DFT results

With HSE06, we obtain for N on O's site next to interstitial Li in monoclinic HfO2 (P21/c) (charge +1, spin 1/2, on the O site with 3 Hf at a mean 2.08 Å, about C1 symmetry, nucleus: Hf with 6 O at 2.05 to 2.24 Å and 1 N at 2.14 Å, 2.14 Å from the atom with the most spin) (remark: this charge is never the stable one; the isotropic part lacks core polarization) a ¹⁷⁷Hf principal hyperfine coupling constant (smallest in magnitude) of -8.98 MHz, an intermediate-magnitude principal value of the ¹⁷⁷Hf hyperfine tensor of -13.2 MHz and a ¹⁷⁷Hf principal hyperfine coupling constant (largest in magnitude) of -14.3 MHz.